First-principles data

* cubic perovskite rubidium tantalate: HSE calculated minimum direct band gap 3.93 eV
* NbNiB (Cmcm): r²SCAN calculated E$_{g}$ 0.00 eV
* ScIr$_{3}$C (Pm-3m): r²SCAN D$_{calc}$ 15.17 g/cm³, E$_{hull}$ (compound itself excluded from the hull) 330 meV/atom, cohesive energy of the solid 6.87 eV per atom, Fermi-level density of states 0.36 per eV per atom
* Cd$_{2}$PtTe$_{2}$Br$_{4}$ (P-3m1): r²SCAN energy separation between the highest and second-highest valence bands at the VBM k-point 0.00 eV, smallest splitting between the lowest and next conduction bands near the conduction band minimum 0.35 eV, minimum splitting between the top two valence bands near the VBM 0.00 eV, mean intralayer effective mass of holes with the r²SCAN functional 0.73 m₀
* LiBaBS$_{3}$ (P2$_{1}$/c): r2SCAN+rVV10 ΔH$_{f}$ -1.51 eV per atom
* Be2 C6 N6 Os1 (#164): r2SCAN+rVV10 D$_{calc}$ 2.36 g/cm³, E$_{hull}$ (compound itself excluded from the hull) 227 meV/atom, cohesive energy of the solid 6.22 eV per atom
* CsBi$_{3}$S$_{5}$ (Pnma): HSE calculated minimum direct band gap 2.13 eV
* indium(I) bromide (InBr) (Pm-3m): r2SCAN+rVV10 D$_{calc}$ 5.35 g/cm³, E$_{hull}$ (compound itself excluded from the hull) 47 meV/atom, cohesive energy of the solid 2.76 eV per atom; vs expt.: InBr (orthorhombic, Cmcm): density 4.96 g/cm³